Task: estimate the rev-vdW-DF2 result for H* + MoCl<sub>2</sub>* → HCl* + MoCl* on Si-terminated tetragonal MoSi<sub>2</sub>(112) (remark: this method puts whole depositions too far uphill).
Answer: reaction energy relative to isolated adsorbed species, without coadsorbate interactions 1.56 eV